amorphous InGaZnO4 of low density (4.75 g/cm³), Zn atom (bonded to 4 O; 1.66 Å from the defect) at an O vacancy (charge +2; the missing O was bonded to 1 In, 1 Ga and 1 Zn; nearest metals Zn at 1.7 Å, In at 2.3 Å, Ga at 2.3 Å, Ga at 3.3 Å and Zn at 3.5 Å); HSE06 on r2SCAN geometries (remark: such values missed their lab check; a learned potential made the glass); ⁶⁷Zn quadrupolar coupling constant C_Q -25.9 MHz